DFT results

Calculations on the gas-phase dissociative electron attachment e⁻ + SiMe2Et → SiMeEt + CH3⁻ with PBE0-D3(BJ)//ωB97X-D3(BJ) (remark: not checked against measurements) yield an Eth (thermochemical, 0 K) of 2.89 eV.
Calculations on an O vacancy in amorphous InGaZnO4 (cooled at 270 K/ps) (168-atom sample no. 2) with r2SCAN (remark: a learned potential made the glass; not checked against measurements; corrected for the glass's own relaxation) yield a minimax barrier for long-range diffusion starting at the lowest-energy site, charge state +2 of 1.45 eV.
Calculations on a Ta(i) center in ζ-niobia with r2SCAN with HSE06 band edges (remark: a lower state may be missing; spin-orbit coupling matters here, and is left out; less sure for a partly filled d or f shell; an unsure finite-size correction; the host's gap is unsure; the guest may have taken a host atom's site) yield a (+5/+3) defect level above the top of the valence band of 3.25 eV and a (+5/+3) defect level below the bottom of the conduction band of 0.81 eV.
With PBEsol + Landauer transport, we obtain for the bcc Mo(110) / FeB-type TiSi(010) junction (written bottom/top, 14:3 surface unit cells matched, mismatch strain up to 1.6%, each crystal twisted by 1° from the previous one (close-packed rows)) (remark: the same calculation in r2SCAN missed its lab check on sharp joins of pure metals; an idealized interface; a lower structure may exist) an ASR (area-specific resistance) of 4.87 fΩ m², a mean electron reflectivity seen from the lower Mo of 88.5 %, a R̄ for electrons incident from the upper TiSi of 46.2 % and a Landauer conductance divided by cross-sectional area of 0.1384 ×10¹⁵ S/m².
With r2SCAN+rVV10 on rescaled r2SCAN geometries, we obtain for a neutral V(Co) center in cobalt monoaluminide in Pm-3m, no. 221 (Δμ_Co = 0 relative to the pure element) (remark: not checked against measurements; run without spin, though r2SCAN would give the crystal moments) a formation enthalpy of 1.07 eV.
With r2SCAN, we obtain for one H atom captured in an O vacancy in a-InGaZnO_x (In:Ga:Zn = 3:1:2) (In–H–In bridge in charge state -1, bonds of 1.98 and 2.08 Å, min. H···O separation 2.53 Å) (remark: a learned potential made the glass; this method's wavenumbers just missed their lab check) a highest H vibrational frequency in the harmonic approximation of 1110 cm⁻¹ and a net atomic charge of H from Bader analysis of -0.49 e.
With RPBE on r2SCAN+rVV10 geometries, we obtain for one Ti atom on free-standing monolayer graphene with a V2 defect singly H-terminated at all 4 rim sites (remark: not checked against measurements; leaving the opening costs more) a penetration barrier through the sheet from the landing site of 0.44 eV.
With harmonic transition-state theory on rev-vdW-DF2, we obtain for the elementary step SiH2Cl* + * → SiH2* + Cl* on C54-TiSi2(111) with Si termination (remark: this method missed its lab check on barriers) a decadic logarithm of the forward rate coefficient in s⁻¹ at 200 °C of 11.1, a decadic logarithm of the forward rate coefficient in s⁻¹ at 300 °C of 11.4, a decadic logarithm of the forward rate coefficient in s⁻¹ at 400 °C of 11.5 and a log10 of the site-normalized backward rate constant in s⁻¹ at unit coverages, 300 °C of 11.3.
Calculations on the 180-degree domain wall lying in (100) in ferroelectric Pca21 ZrO2 (with the tetragonal pattern reversed and the polar layers in register, strained across the polar axis by -3% along a and 0% along b) with r2SCAN+rVV10 (remark: not checked against measurements) yield a calculated electronic band gap (of a single domain, on the supercell's k-mesh) of 4.42 eV, a calculated electronic band gap (with the walls, on the supercell's k-mesh) of 4.19 eV, a ΔE_VBM relative to a single domain of 0.12 eV and a conduction band minimum relative to that of a single domain of -0.12 eV.
Calculations on AlCl3F(ads) → AlCl3(ads) + F(ads) on RhAl(110) with mixed Al/Rh termination with RPBE//rev-vdW-DF2 (remark: only an estimate, as no saddle converged) yield a reaction barrier measured from the adsorbed reactant of 1.38 eV.
With r2SCAN on r2SCAN+rVV10 geometries, we obtain for the (10-10)-plane 180° domain wall of wz-Al0.796B0.204N (zigzag IDB* wall, 1 random configuration, cell size 216 sites) (remark: not checked against measurements) a domain wall energy of 234 mJ/m².
With transition-state theory on r2SCAN+rVV10, we obtain for the reaction Ti-O + H2O → Ti-OH + H-O of one molecule with one Ti-O bond in TiO2 in the amorphous state (bond selected as typical, Ti–O distance 2.02 Å, first shell of 6 O for the attacked Ti and 3 Ti for the leaving O, Ti–O–Ti angles involving the bond 101°, 138°) (remark: not checked against measurements; a learned potential made the glass; other bonds change too; may be several orders of magnitude too high; the search is unsure in glasses with a metal; includes the molecule's move from another atom, where it may react more easily; rough, as the saddle's unstable mode wasn't resolved; the attacked bond doesn't fully break; a higher saddle may lie on the way; no tunnelling or back reaction) a lg k at 25 °C (rate constant k in s⁻¹, reactant molecule already beside the bond) of 5.0.
Calculations on a Ni(Hf) center in m-hafnium dioxide (μ_tot(q = +2) = 2 μB, μ_tot(q = +1) = 1 μB) with DD-r2SCAN (remark: the same atoms are lower as another defect; such values missed their lab check) yield an effective harmonic phonon energy of the q = +2 potential energy curve in the +2/+1 configuration coordinate diagram of 27 meV, a Franck–Condon relaxation energy in charge state +1 after a vertical transition from charge state +2 of 1.12 eV, a Huang–Rhys factor on the q = +1 potential energy surface, starting from the q = +2 structure of 31 and an effective harmonic phonon energy of the q = +1 potential energy curve in the +2/+1 configuration coordinate diagram of 30 meV.
Calculations on trifluoroacetylacetone (enol) adsorbed on bare Mo(110) (0.89 intact molecules per nm²) with vdW-DF2 (remark: the same calculation in r2SCAN+rVV10 missed its lab check) yield an adsorption energy (negative if bound) of -1.79 eV.
Calculations on the reaction Ru(PhEt)(chd)* → Ru(cyclo[C(CHCH3)CHCHCHCHCH])(chd)* + H* on Ru(0001) precovered with 7.5 NH per nm² (1.59 nm² cell, PhEt: ethylbenzene, chd: 1,3-cyclohexadiene) with optB88-vdW//rev-vdW-DF2 (remark: the same calculation in rev-vdW-DF2 missed its lab check on clean surfaces' barriers) yield a reaction barrier measured from the adsorbed reactant of 0.92 eV.
With r2SCAN-D4//ωB97X-D3(BJ), we obtain for the gas-phase dissociation SiF3(NEt2) → SiF3 + NEt2 (remark: not checked against measurements) a dissociation energy at 0 K of 4.15 eV.